Computed values

Pnma Ca2Si(100) on R-3 ZnGeO3(0001) was studied in r2SCAN+rVV10, where its ideal work of separation (W_sep) equals 2.38 J/m2, its smallest cross-interface atomic separation equals 2.30 Å and its interfacial dipole equals -1.14 eV.

Fm-3m Pd(111) on P63mc InN(0001)A was studied in r2SCAN+rVV10, where its smallest cross-interface atomic separation equals 1.90 Å and its interfacial dipole equals 0.465 eV.

Within r2SCAN+rVV10 with HSE06 band edges, Co₂MnAl(100) on WSe₂(0001) (remark: this method failed a lab check: a barrier's change between two metals on one substrate) is found to have an electron injection barrier of 0.540 eV and a hole injection barrier of 0.875 eV.

CaS(100) on top of PdF₄(010), lattice match 3 was studied in r2SCAN+rVV10, where its ideal work of separation (W_sep) equals 3.40 J/m2, its smallest cross-interface atomic separation equals 2.14 Å and its interfacial dipole equals -6.31 eV.

the CdₓMg₁₋ₓSe (x = 0.25)/MgS₁₋ₓTeₓ (x = 0.5625) heterojunction grown on Cd₀.₆₈₇₅Mg₀.₃₁₂₅Se(001) was studied in HSE06+SOC, where its conduction band step from Cd₀.₂₅Mg₀.₇₅Se to MgS₀.₄₃₇₅Te₀.₅₆₂₅ equals 0.668 eV, its valence band step from MgS₀.₄₃₇₅Te₀.₅₆₂₅ to Cd₀.₂₅Mg₀.₇₅Se equals -0.619 eV, its theoretical band gap Eg of Cd₀.₂₅Mg₀.₇₅Se equals 2.80 eV and its theoretical band gap Eg of MgS₀.₄₃₇₅Te₀.₅₆₂₅ equals 2.84 eV.

Within r2SCAN+rVV10, P6/mmm NbAu2(10-10) on I4/mcm CuAl2(110) is found to have an ideal work of separation (W_sep) of 3.48 J/m2, a smallest cross-interface atomic separation of 2.62 Å and a Φ(NbAu₂) − Φ(CuAl₂) of -0.490 eV.

Within r2SCAN+rVV10 with HSE06 band edges, the CaGeN₂(001)/La₂Si₂O₇(011) interface, lattice match 2 is found to have a valence band step from La₂Si₂O₇ to CaGeN₂ of 2.58 eV and a conduction band step from La₂Si₂O₇ to CaGeN₂ of -0.359 eV.

Within r2SCAN+rVV10, Ir(001) on LaPO4(010) (monazite structure) (remark: this method failed a lab check: a work of adhesion's change between two substrates) is found to have a separation work of 0.910 J/m2, an adhesion work (no more than twice the surface energy of the metal) of 0.906 J/m2 and an equilibrium contact angle of 138 deg.

MoSi₂(110) on SrBi₂Ta₂O₉(100) was studied in r2SCAN+rVV10 with HSE06 band edges (remark: this method failed a lab check: a barrier's change between two metals on one substrate), where its electron injection barrier equals 0.235 eV and its hole injection barrier equals 3.50 eV.

Within r2SCAN+rVV10 with HSE06 band edges, Ag(100) on CaHI(001) (remark: this method failed a lab check: a barrier's change between two metals on one substrate) is found to have an electron injection barrier of 0.844 eV and a hole injection barrier of 3.07 eV.

Within r2SCAN+rVV10, AgInS₂(110) on top of ThNiSn(110) is found to have an ideal work of separation (W_sep) of 1.95 J/m2, a smallest cross-interface atomic separation of 2.35 Å and an interfacial dipole of 1.68 eV.

the MgCN₂(011̄2)/CsHgF₃(100) interface was studied in r2SCAN+rVV10 with HSE06 band edges, where its valence band step from CsHgF₃ to MgCN₂ equals 1.73 eV and its conduction band step from CsHgF₃ to MgCN₂ equals 4.43 eV.